- strontium tin oxide (SrSnO₃) [Cmcm], native tin interstitial (Snᵢ): HSE06 (remark: further charges may be stable) transition level ε(4+/2+) measured from the VBM 1.78 eV, transition level ε(4+/2+) measured down from the CBM 2.35 eV, transition level ε(2+/0) measured from the VBM 3.92 eV, transition level ε(2+/0) measured down from the CBM 0.21 eV
- Ag₂BeSnS₄ [I4̄], silver vacancy (VAg), site 2a at 0 0 0: HSE06 transition level ε(0/1−) measured from the VBM 0.12 eV, transition level ε(0/1−) measured down from the CBM 1.96 eV